DFT results

compound; system; method; remark; result
cobalt–technetium neutral-atom pair in isolation; lowest state found, impact parameter b = 0, vs. Ecm; scalar-relativistic CCSD(T); "not checked against measurements; less sure, as one determinant describes the pair poorly"; "minimum internuclear distance at a collision energy of 1 eV 1.701 Å; minimum internuclear distance at a collision energy of 3 eV 1.603 Å; minimum internuclear distance at a collision energy of 10 eV 1.414 Å; minimum internuclear distance at a collision energy of 30 eV 1.229 Å"
magnesium–xenon neutral-atom pair in isolation; lowest state found, impact parameter b = 0, vs. Ecm; scalar-relativistic MP2; not checked against measurements; "minimum internuclear distance at a collision energy of 1 eV 2.626 Å; minimum internuclear distance at a collision energy of 3 eV 2.188 Å; minimum internuclear distance at a collision energy of 10 eV 1.775 Å; minimum internuclear distance at a collision energy of 30 eV 1.424 Å; minimum internuclear distance at a collision energy of 100 eV 1.052 Å; minimum internuclear distance at a collision energy of 300 eV 0.789 Å"
technetium–tellurium neutral-atom pair in isolation; lowest state found, impact parameter b = 0, vs. Ecm; scalar-relativistic LDA; not checked against measurements; "minimum internuclear distance at a collision energy of 1000 eV 0.707 Å; minimum internuclear distance at a collision energy of 3000 eV 0.509 Å"
fluorine–hafnium neutral-atom pair in isolation; lowest state found, impact parameter b = 0, vs. Ecm; scalar-relativistic ωB97M-V; not checked against measurements; "minimum internuclear distance at a collision energy of 300 eV 0.690 Å; minimum internuclear distance at a collision energy of 1000 eV 0.4904 Å; minimum internuclear distance at a collision energy of 3000 eV 0.3354 Å"